Computed values

compound; case; functional; remark; result
initially bare NiSi(010), in the setting Pnma, whose b is the shortest axis, after adsorbing 10.6 S per nm²; reaction S(g) → S(surface), 1.13 nm² cell; RPBE//r²SCAN+rVV10; "not checked against measurements; a rebuilt layer, which a real surface needn't reach; the starting surface has a lower form"; average reaction energy from zero to this coverage -3.79 eV
monolayer H-WTe2 on a polar monolayer of α-In2Se3-type Ga2S3; 1×1 on 1×1 cells, the polar layer strained to fit, the polar layer's dipole away from H-WTe2, which lies on its sixfold side; HSE06 on r²SCAN+rVV10 geometries; not checked against measurements; "VBM energy at K with the top-side vacuum level set to zero -5.011 eV; wavefunction weight on layer 1 from the bottom at the valence band edge Ev 1 %; wavefunction weight on layer 2 from the bottom at the valence band edge Ev 99 %; E_CBM(M) − E_vac (top side) -4.594 eV; layer 1 character of the conduction-band minimum (bottom layer = 1) 97 %; layer 2 character of the conduction-band minimum (bottom layer = 1) 3 %"